Calculated properties

Q: What does HSE give for Mg₂STe in P1?
A: The crystal density is 3.127 g/cm³, the average nearest-neighbor distance ⟨d_NN⟩ is 2.539 Å, the a is 7.369 Å, the unit cell dimension b is 7.387 Å and the c is 8.591 Å.

Q: What does optB88-vdW+SOC give for Co₃PdNi₂ in P2/m?
A: The electronic DOS in a window of about ±0.2 eV centered on the Fermi energy is 1.149 states/eV per atom, the largest single-site spin moment (m_max) is 1.726 μB and the largest magnitude of the atomic orbital moment μ_L is 0.084 μB.